First-principles data

| Formula | Symmetry | Theory | Result |
|---|---|---|---|
| tetragonal Al$_{2}$Au$_{4}$Sr | #139 | r2SCAN meta-GGA | volume 19.1 Å^3/atom |
| monoclinic CrLi$_{4}$MoO$_{6}$ | #5 | r²SCAN+U shifted to the HSE06 gap | refractive index (589 nm, 32° from c) 2.15; 589 nm refractive index along an indicatrix axis inclined at 13° to a 2.48; n$_{b}$(589 nm) 2.51 |
| Y6Mg23Cu | Fm-3m | r2SCAN meta-GGA | volume 24.4 Å^3/atom |
| rhombohedral Ba$_{3}$In$_{2}$Sn$_{7}$ | #166 | r2SCAN meta-GGA | D(E$_{F}$) with spin-orbit interaction 0.40 per eV per atom |